Computed values

When CsCl (Pm-3m) is measured, the band gap is 8.3 eV (CsCl type, mostly low-temperature values). alpha-CsCl (geometry from r2SCAN plus rVV10 nonlocal correlation) was studied in CAM-B3LYP, where its theoretical energy gap equals 9.71 eV.
In experiments on BaCuTeF (P4/nmm), the band gap is 2.3 eV (P4/nmm, 298 K, bulk). Within SCAN, BaCuTeF (#129) is found to have a theoretical energy gap of 1.07 eV.